Computed values

When substitutional Bi on the Ni site in NiRh2S4 (I41/amd, tetragonal) (substitution level 1/4) is calculated with LDA (remark: doubtful: it includes the strain energy of another functional's geometry), the energy of substitution is 2.13 eV.

We ran PET-OMat-S (machine-learned potential) on substitutional Sb on the Se site (site 2 of 3) in In2SSe3Zn (P1, triclinic) (substitution level 1/15) and found that its energy of substitution is 1.82 eV.

We ran PET-OMAD-S (machine-learned potential) on substitutional Mo on the Nb site in cubic Nb3Sn (substitution level 1/24) and found that its energy of substitution is 0.21 eV.

We ran PET-OMAD-S (machine-learned potential) on substitutional Ti on the In site in Bi2Te3-type In2Te3 (substitution level 1/14) (remark: doubtful: it includes the strain energy of another functional's geometry) and found that its energy of substitution is -0.95 eV.

When substitutional As on the S site (site 4 of 7) in Cd4S7Zn3 (Imm2, orthorhombic) (substitution level 1/14) is calculated with GAM (remark: doubtful: it includes the strain energy of another functional's geometry), the energy of substitution is 2.45 eV.

When substitutional Zn on the Ge site in GeHfTa (I4/mmm, tetragonal) (substitution level 1/10) is calculated with HSE06, the energy of substitution is 2.11 eV.

When substitutional N on the C site in C2Ta2Ti (C2/c, monoclinic) (substitution level 1/12) is calculated with HSE06, the energy of substitution is -1.15 eV.

We ran r2SCAN on substitutional Sb on the Fe site in cubic BaFeO3 (substitution level 1/7) (remark: doubtful) and found that its energy of substitution is -1.36 eV.

We ran r2SCAN+SOC on As substituting for Sb in ZrPd2Sb (P63/mmc) (1 in 8) (remark: doubtful: it includes the strain energy of another functional's geometry) and found that its energy of substitution is 0.20 eV.

When substitutional S on the Se site in Hg3MgSe2Te2 (Cmm2, orthorhombic) (substitution level 1/8) is calculated with LDA (remark: doubtful: it includes the strain energy of another functional's geometry), the energy of substitution is -0.15 eV.

We ran r2SCAN on substitutional Mg on the Sc site in B2Co3Sc (P6/mmm, hexagonal) (substitution level 1/6) and found that its energy of substitution is 1.81 eV.

We ran rVV10 on Si substituting for Sb in MnRhSb (F-43m) (1 in 8) (remark: doubtful: it includes the strain energy of another functional's geometry) and found that its energy of substitution is 0.18 eV.

When substitutional Al on the As site in AsGeSc4Te2 (P2/m, monoclinic) (substitution level 1/4) is calculated with r2SCAN, the energy of substitution is 3.50 eV.

We ran vdW-DF-cx on substitutional Pd on the Nb site in 2H-NbS2 (substitution level 1/8) and found that its energy of substitution is 2.98 eV.

When substitutional Ti on the Sc site (12-fold site) in Sc6Te2Zn (P-62m, hexagonal) (substitution level 1/18) is calculated with HSE06, the energy of substitution is 0.38 eV.

When substitutional P on the C site (next to 3 Ti and 3 Zr) in C5Ti2VZr2 (R-3m, rhombohedral) (substitution level 1/20) is calculated with r2SCAN, the energy of substitution is 0.70 eV.